Calculated properties

We ran r²SCAN+D3(BJ) on Pt2SeSTe2 (space group P3m1) and found that its theoretical density is 9.660 g/cc, its mean nearest-neighbour (NN) spacing is 2.581 Å, its average distance between S and its 3 nearest neighbours is 2.489 Å and its average distance between Se and its 3 nearest neighbours is 2.538 Å.
We ran GGA-PBEsol on ScHfZr3AlN2 (space group P3m1) and found that its mean atomic volume is 16.8 A^3/atom.
When a (0001) slab of Ba3GaN3 (~8 Å thick, indexed on the ordered crystal's axes, outermost Ga replaced by Sc) is calculated with GGA-PBE, the CBM depth below vacuum is 1.97 eV.
When a (11-20)-oriented surface of Hg2AsI (space group R3m) (6.7 Å thick layer) is calculated with GGA-PBEsol, the surface energy γ is 0.11 J/m^2.
We ran r²SCAN on InGaAlAs3 (space group Imm2) and found that its computed band gap Eg is 0.99 eV.
We ran SevenNet-l3i5 (machine-learned potential) on a neutral V(Si) center (site 2 of 3) in Si5C3Ge2 (space group C2) (pure-element reservoirs, 30-atom supercell) and found that its E_f is 1.16 eV.
When TaNbN2 (space group P-6m2) is calculated with GGA-PBE, the lattice parameter along the a axis is 2.976 Å, the cell length c is 5.600 Å, the theoretical density is 11.67 g/cc, the mean nearest-neighbour (NN) spacing is 2.214 Å and the smallest interatomic separation is 2.212 Å.
We ran GGA-PBEsol on SnGe3O8 (space group Cmmm) and found that its lattice parameter along the a axis is 6.347 Å, its cell parameter along the b axis is 6.429 Å and its cell length c is 5.953 Å.
We ran PET-OMat-S (machine-learned potential) on Na2MnTa3O8 (space group R3m) and found that its mean atomic volume is 13.0 A^3/atom.
When the (11-20) surface of SnSi3 (space group P3m1) (4.0 Å film, hydrogen-capped) is calculated with r²SCAN, the CBM depth below vacuum is 2.65 eV.
We ran GGA-PBE on a neutral V(Al) center (site 1 of 2) in Al2BAs3 (space group P3m1) (simulation box of 24 atoms) (remark: doubtful) and found that its total spin magnetic moment of the cell is 0.204 Bohr magnetons and its maximum local spin moment is 0.043 Bohr magnetons.
We ran SevenNet-0 (machine-learned potential) on the (110) surface of Pb2Sn4Se3Te3 (space group P2/m) (7.6 Å film) and found that its surface energy γ is 0.21 J/m^2.